DFT results

* O + Si system (two neutral atoms in free space), state: lowest found, energy reference: free atoms: scalar-relativistic CCSD(T) (remark: not checked against measurements) interaction energy ΔE_int at 0.1 Å 8486.9 eV, interaction energy ΔE_int at 0.125 Å 5961.4 eV, interaction energy ΔE_int at 0.15 Å 4410.3 eV, interaction energy ΔE_int at 0.2 Å 2666.6 eV, interaction energy ΔE_int at 0.25 Å 1722.8 eV, interaction energy ΔE_int at 0.3 Å 1149.1 eV
* Ti5Si3 (P63/mcm), Au migration by the vacancy mechanism, on Ti's site, paired with a vacancy of Ti: PBEsol on r²SCAN geometries (remark: the same calculation in r2SCAN missed its lab check) diffusion activation energy at constant vacancy concentration 2.47 eV
* amorphous oxide of In and Ga in the atomic ratio 1:2, O atom (bonded to 1 In and 2 Ga; 3.19 Å from the defect) at an O vacancy (charge +2; the missing O was bonded to 1 In and 2 Ga; nearest metals Ga at 2.1 Å, In at 2.1 Å, Ga at 2.2 Å, Ga at 2.6 Å and Ga at 3.4 Å): r²SCAN (remark: not checked against measurements; a learned potential made the glass; includes a lasting rearrangement of the glass; without the cell's charged background, about 0.2 eV higher per unit of positive charge; with the core hole its sign may differ) O 1s binding energy shift without final-state effects, relative to the O average in the defect-free film 0.04 eV, O 1s binding energy shift in the initial-state approximation, relative to the same atom without the defect 0.14 eV
* hydrogen interstitial defect in a-In-Ga-O, In/Ga = 1/1, 180-atom supercell, sample 6: HSE06 (relaxed in HSE06) (remark: a learned potential made the glass; not checked against measurements; the RPA puts such levels lower in energy) charge transition level ε(+1/-1) below the CBM using the lowest-energy site of each charge state (-1 state restricted to the hydride) -0.95 eV, energy of the conduction band minimum relative to the (+1/-1) transition level, between each charge state's most favourable site -0.68 eV
* Al(N(CH3)2)2Cl adsorbed on the Al/Co-terminated CoAl(110) surface: r²SCAN+rVV10//rev-vdW-DF2 (remark: the same calculation in rev-vdW-DF2 missed its lab check on binding energies; the slab's lower magnetic state isn't used) ΔG_ads (harmonic approximation, 200 °C, 10 Pa) -1.14 eV, ΔG_ads (harmonic approximation, 300 °C, 10 Pa) -0.82 eV, ΔG_ads (harmonic approximation, 400 °C, 10 Pa) -0.51 eV
* copper (111) (clean starting surface, added bromine coverage 1.5 nm⁻²), recoil ejection of Br from the surface, outermost Br atom with 3 Br-Cu bonds to the surface, 3.488 eV recoil along the outward surface normal, 0.66 nm² cell, 0 K, single trajectory: r²SCAN molecular dynamics magnetization integrated over the atomic spheres of the Br at 21.04 fs 0.00 μ_B, magnetization integrated over the atomic spheres of the Br at 39.23 fs 0.00 μ_B, magnetization integrated over the atomic spheres of the Br at 65.46 fs 0.00 μ_B, magnetization integrated over the atomic spheres of the Br at 92.57 fs 0.00 μ_B, magnetization integrated over the atomic spheres of the Br at 134.42 fs 0.35 μ_B
* the reaction Si2* → 2 Si* on Si-terminated Mo3Si(110): optB88-vdW//rev-vdW-DF2 (remark: the same calculation in rev-vdW-DF2 missed its lab check) energy barrier for the surface reaction from the adsorbed initial state 0.37 eV
* wurtzite-structure Al0.75Sc0.25N with 6.25% cation-site occupancy by zirconium and 2.08% charge-compensating metal-site vacancies, cell and ions relaxed to zero stress, one Al32Sc12Zr3N48 SQS cell, single ferroelectric domain: LDA (remark: not checked against measurements) elastic constant C11 300 GPa, elastic constant C12 160 GPa, elastic constant C13 134 GPa, elastic constant C33 201 GPa, elastic constant C44 104 GPa
* InAs (F-43m) with S replacing 1.56% of the As atoms (2.8×10²⁰ cm⁻³), periodic dopant array, charge state q = 0, cell fixed to the undoped r2SCAN+rVV10 lattice, no SOC: TASK on r²SCAN geometries (remark: not checked against measurements) M_rms·V_cell for dopant scattering of electrons (q = 0.45 Å⁻¹, states 1.25 eV from Ec) 110 eV Å³
* melt-quenched amorphous InGaZnO4 (quench rate 270 K/ps), In atom (bonded to 6 O; 2.57 Å from the defect) at an O vacancy holding one H (charge -1; as H on metal; the missing O was bonded to 2 In and 1 Ga; nearest metals Zn at 1.7 Å, In at 2.0 Å, In at 2.5 Å, Zn at 3.0 Å and Ga at 3.5 Å): r²SCAN (remark: not checked against measurements; a learned potential made the glass; it may ionize in a larger cell; metals trap two of the electrons, and in HSE06 such forms are almost never as stable as charge +1; without the cell's charged background, about 0.2 eV higher per unit of positive charge; with the core hole its sign may differ) In 1s binding energy shift without final-state effects, relative to the In average in the defect-free film -0.07 eV, In 1s binding energy shift in the initial-state approximation, relative to the same atom without the defect -0.20 eV
* step TiF2* + H* → TiF* + HF* on the Si-terminated (111) facet of the C54 phase of TiSi2: r²SCAN+rVV10//rev-vdW-DF2 (remark: this method puts whole depositions too far uphill) ΔEr (each adsorbed species calculated separately) 1.33 eV
* Si–Si bond cleavage in the silicon cluster model Si(OH)3-SiH3 by HF2⁻ in the presence of NH4⁺ in aqueous solution, associative alternative to the most favorable pathway found, 1 M etchant as a preformed complex, 3 added explicit waters: ωB97M-V/SMD//B3LYP-D4 (remark: this method missed its lab check) Gibbs free energy barrier at 25 °C (largest rise from the reactants or any preceding minimum) 93.3 kJ mol⁻¹
* polar orthorhombic (Pca21) ZrO2 with Ca on 3.12% of the cation sites and compensating vacancies on 1.56% of the O sites, (001) film at -3% biaxial strain, one quasi-random Zr31CaO63 cell: r²SCAN+rVV10 (remark: not checked against measurements) unit-cell dimension a 5.115 Å, unit-cell dimension along the b axis 4.913 Å, cell length c 5.211 Å
* amorphous SiO2 with a surface OH density of 4.1 nm⁻², band of the bend of CH bonded to two C (the 5th highest in wavenumber of 6 such; one mode per cell) at the reacting site after the step O-H* + SiPh(OMe)3 → O-SiPh(OMe)2* + MeOH, cell covering 1.5 square nanometres: r²SCAN+rVV10 (remark: not checked against measurements; one small patch, and a learned potential made the glass; the product may have lower forms) IR intensity per cell from the dynamic dipole normal to the surface 0.2 km/mol
* Y + Sn system (two neutral atoms in free space), lowest electronic state found, classical scattering, repulsive part of the potential, Sn projectile on a stationary Y target, lab-frame energy: scalar-relativistic r²SCAN (remark: not checked against measurements) stopping cross section due to elastic nuclear collisions at 234 eV 617 eV Å², stopping cross section due to elastic nuclear collisions at 701 eV 1140 eV Å², stopping cross section due to elastic nuclear collisions at 2335 eV 2110 eV Å², stopping cross section due to elastic nuclear collisions at 7006 eV 3360 eV Å²
* CHNCH adsorbed on Si-terminated tetragonal MoSi2(112): rev-vdW-DF2 (remark: the surface itself rearranges) d(C_ads–Si_surf), shortest 1.85 Å, d(N_ads–Si_surf), shortest 1.88 Å, adsorbate C–H bond length 1.09 Å, d_max(C-N) within the adsorbate 1.39 Å
* bare (0001)-oriented cobalt surface, ordered monolayer of the phosphonic acid C12H27O3P (R-PO(OH)2 → RPO3H* + ½ H2, R = dodecyl), Γ = 4.76 molecules nm⁻², 1/cell: BEEF-vdW on rev-vdW-DF2 geometries (remark: not checked against measurements) monolayer formation energy per molecule from the uncoated substrate and the vapor (negative values favorable) -1.60 eV, work function of the unfunctionalized surface 5.14 eV
* the reaction (EtCp)* → cyclo[C(CHCH3)CHCHCHCH]* + H* on Ru/Si-terminated CsCl-type RuSi(110): harmonic transition-state theory on r²SCAN+rVV10//rev-vdW-DF2 (remark: the same calculation in rev-vdW-DF2 missed its lab check on barriers) decadic logarithm of the forward rate coefficient in s⁻¹ at 200 °C 8.3, decadic logarithm of the forward rate coefficient in s⁻¹ at 300 °C 9.2, decadic logarithm of the forward rate coefficient in s⁻¹ at 400 °C 9.9, log10 kb (s⁻¹ per site, unit coverages) at 300 °C 10.0
* gas-phase reaction ZnCl(OPh) → ZnCl + OPh: PBE0-D3(BJ) (remark: not checked against measurements) ΔH_diss(298 K) of the bond 269.9 kJ mol⁻¹, reaction entropy change at 298 K, 1 bar 159 J/(mol K)
* bare (110)-oriented molybdenum surface, surface Mo atom (bonded to 10 Mo, and to F of the adsorbate; level with the adsorbate-free surface's top heavy atom; one of 8 alike) beside the adsorbed product of the step WF5* → WF4* + F* (earlier: WF6 dissociates at its bond to F), coverage = 0.89/nm2: PBEsol ΔSCF on r²SCAN+rVV10 geometries (remark: its lab check passed, but had no case like this; the product may have lower forms) molybdenum 3d5/2 electron binding energy below the Fermi level after calibration against a single experimental peak 227.86 eV, Mo 3d5/2 BE shift from the substrate signal -0.04 eV
* Y3Al5O12 garnet, point defect P(i), Δμi = 0 for all elements, relative to the elemental phases: rev-vdW-DF2 with HSE06 band edges (remark: a lower state may be missing; an unsure finite-size correction; not checked against measurements) defect formation energy at mid-gap 4.67 eV, thermodynamically stable charge state at EF = E_VBM + Eg/2 3 e
* the reaction Hacac* → acac* + H* on Co/Si-terminated CoSi(100), Hacac: acetylacetone (enol), acac: acetylacetonate: rev-vdW-DF2 dTS(O-H), breaking bond 1.39 Å, ν‡ (magnitude of the imaginary frequency, fixed slab) 963 cm⁻¹, net Bader charge of the adsorbate at the transition state -0.94 e, zero-point vibrational energy correction to the forward reaction barrier -0.19 eV
* AlSb (F-43m), Cu on Al's site, charge -2, no free-carrier scattering, 1e20 defects/cm³: HSE06 (partly with r²SCAN force constants) + T-matrix and Boltzmann transport (remark: the same calculation in r2SCAN missed its lab check on dopants that give free carriers; the defect's scattering is probably a little low) lattice contribution to the thermal conductivity at 200 K 50.1 W/m-K, lattice contribution to the thermal conductivity at 400 K 28.2 W/m-K, lattice contribution to the thermal conductivity at 600 K 19.5 W/m-K
* TiN (100), bare, reaction TiCl4 → TiCl3* + Cl* at a full inhibitor layer of butanethiol (bound by BuSH → C4H9S* + ½ H2; 5.6 per nm²), cell footprint 1.78 nm²: r²SCAN+rVV10 (remark: not checked against measurements; other bonds change too; the inhibitors move aside, over an unknown barrier; the reference layer relaxed to a lower form) E(adsorbed products) − E(separated reactants) 0.85 eV